Calculated properties

formula	case	functional	remark	result
SiMe3(OMe) adsorbed on bare Cu(111)	coverage 1.14 × 10¹⁴ cm⁻², molecular state	r²SCAN+rVV10	-	adsorbate net charge from Bader analysis -0.05 e; adsorbate-induced work function change -1.15 eV
GaEt3 adsorbed on bare Si(100), with buckled dimers (p(2×2))	coverage 0.85 per nm², intact	r²SCAN+rVV10	at best metastable, as a reacted form is lower in r2SCAN+rVV10	adsorbate net charge from Bader analysis -0.17 e; VL shift upon adsorption -0.24 eV
Mo(CO)2 adsorbed on Mo(110) precovered with 10.7 N per nm²	1.12 nm² cell	rev-vdW-DF2	the surface itself rearranges; the layer has a lower arrangement that the search missed	q_ads (Bader) 0.46 e; change in work function due to adsorption -0.31 eV; highest unscaled harmonic adsorbate frequency ω_max 2004 1/cm
Si3H8 adsorbed on Si-terminated C54-TiSi2(111) precovered with 8.8 Br per nm²	1.36 nm² cell	rev-vdW-DF2	the surface itself rearranges; the layer rearranges into a lower form than its reference; it may split as it lands; the search may have missed a lower arrangement of the layer; may include a further rebuilding of the surface; the layer is metastable	q_ads (Bader) 0.00 e; change in work function due to adsorption 0.01 eV; highest unscaled harmonic adsorbate frequency ω_max 2161 1/cm
MeOH adsorbed on α-cristobalite SiO2(101) with 4.9 F per nm²	coverage 0.61 × 10¹⁴ cm⁻², molecular state	r²SCAN+rVV10	-	adsorbate net charge from Bader analysis 0.01 e; VL shift upon adsorption -0.34 eV
NH₃ adsorbed on the bare (0001) facet of Co	coverage 1.19 × 10¹⁴ cm⁻², molecular state	r²SCAN+rVV10	-	adsorbate net charge from Bader analysis 0.10 e; adsorbate-induced work function change -1.10 eV; unsigned net spin moment of the adsorbate by Hirshfeld population analysis 0.03 μ_B
atomic N adsorbed on clean Ti(0001)	θ = 0.84 nm⁻²	r²SCAN+rVV10	the slab's magnetism is unchecked; the slab's magnetism is probably much exaggerated; some Bader basins are ill defined	adsorbate net charge from Bader analysis -1.56 e
EtNH2 adsorbed on bare RuAl(110)	coverage 1.00 per nm², intact	r²SCAN+rVV10	-	adsorbate net charge from Bader analysis 0.11 e; adsorbate-induced work function change -1.12 eV
atomic H adsorbed on Ge(111), with one Cl on each top Ge atom	coverage 0.80 per nm²	r²SCAN+rVV10	distant slab atoms move, so it may depend on the cell's size; at best metastable, as a reacted form is lower in r2SCAN+rVV10	adsorbate net charge from Bader analysis -0.26 e; VL shift upon adsorption 0.00 eV; unsigned net spin moment of the adsorbate by Hirshfeld population analysis 0.04 μ_B
IrF on H/Ir(211) at an H precoverage of 5.5 atoms/nm²	surface cell area 1.09 nm²	rev-vdW-DF2	-	q_ads (Bader) -0.13 e; change in work function due to adsorption 0.30 eV; highest unscaled harmonic adsorbate frequency ω_max 596 1/cm
Ga(CH3)3 adsorbed on the clean InP(110) surface	coverage 0.68 × 10¹⁴ cm⁻², molecular state	r²SCAN+rVV10	at best metastable, as a reacted form is lower in r2SCAN+rVV10	adsorbate net charge from Bader analysis -0.10 e; VL shift upon adsorption 0.00 eV
NbCp2 adsorbed on Si-terminated NbSi2(10-12)	-	rev-vdW-DF2	-	q_ads (Bader) -0.22 e; Δφ on adsorption at 2.05 nm² per adsorbate -0.78 eV; highest unscaled harmonic adsorbate frequency ω_max 3154 1/cm